Computed values

## CaPtO3(110) covered by cubic CdS(110)
r2SCAN+rVV10 with HSE06 band edges results
Ev(CdS) - Ev(CaPtO3): -0.843 eV
Ec(CdS) - Ec(CaPtO3): -1.84 eV

## In0.5625Ga0.4375As/In0.25Al0.75As0.75Sb0.25, strained to InP (001)
HSE06 + spin-orbit coupling results
Ec(In0.25Al0.75As0.75Sb0.25) - Ec(In0.5625Ga0.4375As): 0.898 eV
Ev(In0.5625Ga0.4375As) - Ev(In0.25Al0.75As0.75Sb0.25): 0.0902 eV
calculated Eg(In0.5625Ga0.4375As): 0.601 eV
calculated Eg(In0.25Al0.75As0.75Sb0.25): 1.59 eV